Calculated properties

| compound | case | theory | remark | mean formation energy per adsorbate (10.2 per nm², against H2O(g) and H2(g)) [eV] |
|---|---|---|---|---|
| OH adsorbed on Co/Si-terminated CoSi(100) | slab area 1.17 × 10⁻¹⁴ cm² per cell | optB88-vdW//rev-vdW-DF2 | not checked against measurements; the surface itself rearranges; at best metastable in rev-vdW-DF2; lies above a mixture of thinner and denser layers in rev-vdW-DF2 | -0.67 |